Simulation summary

r2SCAN predicts that ZrWO4 (I41/amd) has a calculated bandgap of 0.00 eV.

LDA predicts that a Bi atom occupying a Ge lattice site (BiGe) (site 4 of 9) in SnGe9Si2 (Cm) (1 out of 27) has a substitution energy of 1.29 eV.

r2SCAN+SOC predicts that ordered YGa0.2Al0.8(110) surface (P4/mmm) (t_film = 7.5 Å) (remark: doubtful: it includes the strain energy of another functional's geometry) has a surface energy γ of 1.20 J/m².

HSE12s gives ZrNbCAs(11-20) surface (P-3m1) (t_film = 5.0 Å) a work function Φ of 3.94 eV.

r2SCAN predicts that ordered Ga0.2Al0.8N(100) surface (I-4) (t_film = 10.4 Å) has a surface energy γ of 4.35 J/m².

HSE12 predicts that the (100) surface of Pt6Ni5Al (C2/m) (19.4 Å film) (remark: doubtful) has a work function Φ of 4.70 eV.

rVV10 gives SnZnSeTe (P63mc) an electron band mass of 0.10 m₀.

r2SCAN gives a neutral Hf vacancy in Hf4TiCN4 (I4/m) (30-atom cell) an average outward displacement of the defect's nearest neighbors of 0.099 Å and a greatest distance moved by any host atom of 0.127 Å.

HSE06 gives a (11-20) thin film of calcium zirconium phosphide (CaZrP2) (thickness ≈ 9 Å, indices referred to the ordered cell, Mg substituted for the outermost Ca) a valence band maximum below the vacuum level of 4.61 eV.

PBEsol predicts that a (110)-oriented surface of Ti-Ta-Mo compound TiTaMo2 (Cmcm) (t_film = 10.3 Å) has a calculated bandgap of 0.00 eV.

PBEsol predicts that ordered CdSe0.5Te0.5(100) surface (Pmn21) (t_film = 8.9 Å) has a valence band maximum below the vacuum level of 5.48 eV.

r2SCAN-L gives a (001)-oriented surface of lithium oxide (LiO2) (Pa-3) (t_film = 7.2 Å) a work function Φ of 5.47 eV.

PBEsol predicts that LaNi2GeN (Cmcm) has a D(E) averaged from about 0.2 eV below to about 0.2 eV above E_F of 0.578 states/eV per atom, a VRH shear modulus G of 73.45 GPa, a Hill Young's modulus E_H of 190.1 GPa, a Poisson's ratio (Hill) of 0.294, a v_L (polycrystal) of 5.612 km/s and a transverse wave speed c_T in a polycrystalline solid of 3.031 km/s.

r2SCAN predicts that strontium hafnium oxide (Sr4Hf4O11) (Pmm2) has a calculated density of 7.522 g/cm3, an average nearest-neighbor distance ⟨d_NN⟩ of 2.170 Å, a cell length a of 5.799 Å, a b of 8.132 Å, a cell parameter along the c axis of 5.807 Å and an average bond length from Hf to its 5 closest atoms of 2.074 Å.

HSE06 predicts that Sb2OS2(110) surface (Cmc21) (t_film = 11.1 Å) has a calculated bandgap of 2.23 eV.

r2SCAN predicts that a neutral K vacancy defect (VK) in ordered Cs0.5K0.5O (C2/c) (cell size N_atoms = 32) (remark: doubtful: the cell's symmetry or starting geometry may have kept it from a lower structure) has an average outward displacement of the defect's nearest neighbors of 0.199 Å and a greatest distance moved by any host atom of 0.378 Å.

r2SCAN predicts that the neutral H interstitial (H_i) in ruthenium tin sulfide (Ru3Sn2S2) (R-3m) (28-site supercell, all Δμ = 0 relative to the elemental phases) has a defect formation enthalpy ΔH_f of 0.00 eV.

r2SCAN gives a Cd atom occupying a Sn lattice site (CdSn) (5-fold site) in Ba-Ag-In-Sn compound Ba2Ag4InSn3 (C222) (1 out of 9) a D(E) averaged from about 0.4 eV below to about 0.4 eV above E_F of 0.469 states/eV per atom.

r2SCAN+D3(BJ)-ATM gives an Al atom occupying a Si lattice site (AlSi) (site 2 of 4) in tin silicide (SnSi2) (P2/m) (1 out of 16) a substitution energy of -0.03 eV.

r2SCAN gives a (001)-oriented surface of lanthanum iridium germanide (LaIrGe2) (Cmcm) (t_film = 8.7 Å) a work function Φ of 4.01 eV.

r2SCAN predicts that the Ag-Cu-Ni compound Ag4CuNi4 (C2/m) has a total magnetic moment per atom of 0.26 μB/atom.

PBEsol predicts that the Rh-Pd compound Rh2Pd (I4/mmm) has an atomic volume of 13.9 A^3/atom.

HSE06 predicts that a (11-20)-oriented surface of rubidium sodium lead arsenide (RbNaPb2As2) (P3m1) (t_film = 8.5 Å) has a calculated minimum vertical band gap of 0.728 eV.

r2SCAN predicts that La3Sb2S (P-3m1) has a cell length a of 4.491 Å, a cell parameter along the c axis of 10.93 Å, a calculated density of 6.022 g/cm3, an average nearest-neighbor distance ⟨d_NN⟩ of 3.141 Å and a minimum distance between any two atoms of 3.060 Å.